Computed values

With r2SCAN ΔSCF on r2SCAN+rVV10 geometries, we obtain for a surface Ni atom (bonded to 4 Si, and to N of the adsorbate; 0.1 Å above the adsorbate-free surface's top heavy atom) beside intact adsorbed benzotriazole on bare NiSi(010), in the setting Pnma, whose b is the shortest axis (coverage 0.89 per nm²) (remark: its lab check passed, but had no case like this; the thin slab distorts; the surface is metastable, as it has a lower form) a core-level Ni 2p3/2 binding-energy shift (relative to the substrate's own line) of -0.83 eV, an initial-state part of the Ni 2p3/2 shift (relative to the substrate's own line) of -0.78 eV and a final-state (screening) part of the Ni 2p3/2 shift (relative to the substrate's own line) of -0.05 eV.